DFT results

LDA run on hexagonal InN, substitutional Hg impurity at the In site, 1 in 18 finished: theoretical energy of the lowest unoccupied state relative to the highest occupied state = 0.000 eV
PBEsol run on ZnGeN2 (R3m), neutral N interstitial, 28-atom cell (remark: doubtful: the moment doesn't fit the electron count, so bands are partly filled on this k-mesh) finished: theoretical energy of the lowest unoccupied state relative to the highest occupied state = 0.000 eV
PBE0 run on tetragonal WO3 (No. 130), substitutional N impurity at the O site (next to 1 W), 8.33% N finished: theoretical energy of the lowest unoccupied state relative to the highest occupied state = 0.000 eV, total magnetization of the cell = 1 μB, largest single-site spin moment (m_max) = 0.560 μB
PBEsol run on Cd2STe (P3m1) finished: theoretical energy of the lowest unoccupied state relative to the highest occupied state = 0.019 eV
PBE0 run on Cd2ZnTe3 (No. 119), substitutional Cu impurity at the Zn site, 1 in 5 (remark: doubtful: the step to a band edge, which was taken from another method's bands, may not hold here) finished: theoretical energy of the lowest unoccupied state relative to the highest occupied state = 0.648 eV
PBEsol run on SnGeSi6 (No. 111) finished: theoretical energy of the lowest unoccupied state relative to the highest occupied state = 0.017 eV
HSE06 run on GeSi15 (No. 156), neutral vacant Si site (site 13 of 15), 48-atom cell (remark: doubtful: the moment doesn't fit the electron count, so bands are partly filled on this k-mesh) finished: theoretical energy of the lowest unoccupied state relative to the highest occupied state = 0.000 eV, total magnetization of the cell = 0.999 μB, largest single-site spin moment (m_max) = 0.103 μB
LDA run on SiGe (No. 187), neutral vacant Ge site (next to 4 Ge), 32-atom cell finished: theoretical energy of the lowest unoccupied state relative to the highest occupied state = 0.000 eV
AM05 run on Nb2O5 (No. 55), neutral interstitial F, 28-atom cell finished: theoretical energy of the lowest unoccupied state relative to the highest occupied state = 0.000 eV
LDA run on TlGaGe2Te2 (No. 160), neutral vacant Te site (next to 3 Tl), 24-atom cell finished: theoretical energy of the lowest unoccupied state relative to the highest occupied state = 0.000 eV
PBEsol run on SnBiSbTe4, neutral vacant Te site (next to 3 Sb and 3 Sn) in a sheet, 28-atom cell finished: theoretical energy of the lowest unoccupied state relative to the highest occupied state = 0.142 eV
revPBE+D3(BJ) run on InGa3Se2S2 (No. 156), substitutional Ge impurity at the Ga site (next to 1 Ga and 3 S), 16.7% Ge finished: theoretical energy of the lowest unoccupied state relative to the highest occupied state = 0.000 eV